{"compound": "t-HfO₂:Eu (P42/nmc) with 18.8% Eu on the cation sublattice and 4.69% charge-compensating V_O on the O sublattice", "system": "0 GPa, Hf₂₆Eu₆O₆₁ quasirandom supercell, single configuration", "method": "PBEsol", "remark": "the same calculation in r2SCAN+rVV10 missed its lab check; the tetragonal cell is distorted, and is tetragonal only on average; nearer to cubic than to tetragonal", "mean static permittivity (at fixed strain)": 27.1, "lowest principal static permittivity (at fixed strain)": 25.0, "middle principal static permittivity (at fixed strain)": 25.9, "highest principal static permittivity (at fixed strain)": 30.3}
{"compound": "monoclinic (P21/c) Hf0.5Zr0.5O2 with Y on 6.25% of the cation sites and W on 3.12% of the cation sites", "system": "stress-free, one quasi-random Zr15Hf14Y2WO64 cell", "method": "HSE06", "mean static permittivity (at fixed strain)": 18.8, "lowest principal static permittivity (at fixed strain)": 15.5, "middle principal static permittivity (at fixed strain)": 19.4, "highest principal static permittivity (at fixed strain)": 21.5}
{"compound": "tetragonal (P42/nmc) phase of Hf₀.₅Zr₀.₅O₂ with cation-site Al on 6.25% of cation sites and anion-site Cl on 3.12% of anion sites", "system": "0 GPa, Hf₁₅Zr₁₅Al₂O₆₂Cl₂ quasirandom supercell, single configuration", "method": "r2SCAN", "remark": "the same calculation in r2SCAN+rVV10 missed its lab check; the tetragonal cell is distorted, and is tetragonal only on average; the cell is held, and may deform if free", "mean static permittivity (at fixed strain)": 59.3, "lowest principal static permittivity (at fixed strain)": 18.1, "middle principal static permittivity (at fixed strain)": 60.1, "highest principal static permittivity (at fixed strain)": 99.8}
{"compound": "polar orthorhombic (Pca21) HfO2 with La on 3.12% of the cation sites and P on 3.12% of the cation sites", "system": "stress-free, one quasi-random Hf30LaPO64 cell", "method": "r2SCAN", "mean static permittivity (at fixed strain)": 22.9, "static permittivity along the long axis a (at fixed strain)": 19.6, "static permittivity along b (at fixed strain)": 24.8, "static permittivity along the polar axis c (at fixed strain)": 24.5}
{"compound": "(Y, V) co-doped monoclinic HfO₂ (P21/c) with 9.38% Y and 9.38% V on the cation sites", "system": "0 GPa, Hf₂₆Y₃V₃O₆₄ quasirandom supercell, single configuration", "method": "r2SCAN", "mean static permittivity (at fixed strain)": 21.7, "lowest principal static permittivity (at fixed strain)": 16.8, "middle principal static permittivity (at fixed strain)": 23.0, "highest principal static permittivity (at fixed strain)": 25.3}
{"compound": "perovskite KNbO3", "system": "(110) film at +2% biaxial strain, space group P1, pseudocubic axes a ≤ b, single domain at 0 K and fixed strain", "method": "PBEsol", "remark": "the same calculation in r2SCAN+rVV10 missed its lab check; functionals disagree over twofold along one direction; functionals give different space groups; the cell is polar, so this may be a frozen ferroelectric's response; one mode may be slightly unstable", "mean static permittivity": 35.3, "static permittivity normal to the film": 45.4, "static permittivity along a": 46.6, "static permittivity along b": 37.4, "static permittivity along c": 21.9}
{"compound": "perovskite-type SrHfO₃ co-doped on the Sr sublattice with 1 La and 1 Li per 8 formula units", "system": "minimum-energy configuration among those sampled, fully optimized, Pm symmetry, a ≤ b ≤ c in pseudocubic notation, monodomain, clamped-cell response at 0 K", "method": "r²SCAN+rVV10 with PBEsol's Born charges and ε∞", "remark": "this method missed its lab check", "mean static permittivity": 27.6, "static permittivity along a": 31.7, "static permittivity along b": 25.7, "static permittivity along c": 25.5}
{"compound": "rutile TiO2 with 2 In for Ti and 1 O vacancy in 24 formula units", "system": "lowest arrangement found, stress-free, space group P1, the ideal rutile cell's axes a ≤ b, single domain at 0 K and fixed strain", "method": "LDA", "remark": "the same calculation in r2SCAN+rVV10 missed its lab check; the rutile cell can't hold a distortion that may lower it; the cell is polar, so this may be a frozen ferroelectric's response; undoped rutile TiO2 comes out much too soft", "mean static permittivity": 194, "static permittivity along a": 165, "static permittivity along b": 181, "static permittivity along c": 235}